First-principles data

LAK run on HfAu (P4/nmm, #129), r2SCAN-relaxed structure finished: resistivity–mean free path product for transport along a, constant-λ approximation = 12.3 ×10⁻¹⁶ Ω m², ρ₀λ product along c (constant mean free path approximation) = 23.7 ×10⁻¹⁶ Ω m², ρ0λ from the directionally averaged conductivity in the constant-mean-free-path approximation = 14.7 ×10⁻¹⁶ Ω m²